First-principles data

trigonal YHf2N3 (space group P-3m1), +1% strain applied along the [0001] axis by hybrid DFT (HSE06) (remark: without LO-TO splitting) -> ω_max(Γ) 524 1/cm
α-GeS, +1.6% strain along [001], no Poisson relaxation by r²SCAN+rVV10 -> average nearest-neighbor distance 2.425 Å, shortest S–X distance (X in the first shell) 2.425 Å, maximum distance from S to its first-shell neighbors 2.440 Å
YCoH6 (space group R-3m) by WC -> CBM effective mass 0.69 mₑ
tetragonal In2AlBP4 (space group I-42m) by hybrid DFT (HSE06) -> computed band gap 1.81 eV
tetragonal TaW2N3 (space group P4/mmm) by DFT (PBEsol) -> average DOS within approximately ±0.2 eV of the Fermi level 0.234 states/eV per atom, Hill shear modulus 215.3 GPa, Young's modulus (Voigt–Reuss–Hill average) 535.6 GPa, elastic modulus C11 768.0 GPa, elastic modulus C12 118.6 GPa, elastic modulus C13 147.9 GPa
monoclinic ordered In0.5Ga0.5Se (space group Cc) by SevenNet-l3i5 (machine-learned potential) -> enthalpy of formation -0.47 eV/atom
trigonal MgBeZn2S4 (space group P3m1) by SevenNet-0 (machine-learned potential) -> elastic modulus C44 22.10 GPa, Poisson's ratio from the Hill-averaged bulk and shear moduli 0.323, vL (polycrystal) 5.744 km s⁻¹, S-wave velocity of the polycrystalline material 2.934 km s⁻¹, elastic-constant Debye temperature TD 363.4 K
Ba2CaB2SeS5 (space group Cm) by DFT (r2SCAN) -> volume 24.7 A^3/atom